Simulation summary

Calculations on tetragonal ZnTa2O6 (space group P4_2/mnm) with TASK yield a directionally averaged hole effective mass (harmonic mean) of 1.887 m₀ and a median photon energy hν for optical transitions of 8.576 eV. Calculations on HfTi3C3Si (space group R3m) (-0.5% uniaxial strain along [0001]) with PBEsol+DMFT yield a largest persistent d-electron local moment in the paramagnet of 0.067 μ_B, a largest instantaneous d-shell moment m_inst of 1.533 μ_B and a quasiparticle mass enhancement 1/Z of 1.078. Calculations on Ge4RuP4 (space group P1) (-2.25% uniaxial strain along [100], other dimensions held) with PBEsol yield an electron band mass of 0.22 m₀. Calculations on Mn3GeTe4 (space group I-42m) with HSE06 (remark: not the ground state) yield a max. atomic spin moment m_s of 4.683 μ_B. With MACE-MPA-0+D3(BJ) (machine-learned potential), we obtain for orthorhombic ScTiO3 (space group Pmn2_1) a wavenumber of the lowest-lying optical phonon at the Brillouin zone centre (negative if imaginary) of 96.02 1/cm. With r2SCAN+D3(BJ), we obtain for trigonal W3ZrS7Te (space group P3m1) (biaxial ε_∥ = +0.8%, (0001) plane) an electronic density of states near the Fermi level (within about 0.4 eV) of 0.162 states/eV per atom, a strain-induced change in total energy of 1.914 meV per atom and a mean in-plane normal stress in the tension-positive convention of 1.977 GPa. Calculations on cubic Mn3Si (space group Pm-3n) (at p = 2 GPa) with r2SCAN yield a calculated bandgap of 0.00 eV. In experiments on Mn3Si (Fm-3m) at ambient pressure, the band gap is 0 eV (metallic, no gap). With HSE06, we obtain for monoclinic SnS2O8 (space group C2/m) a calculated bandgap of 4.88 eV.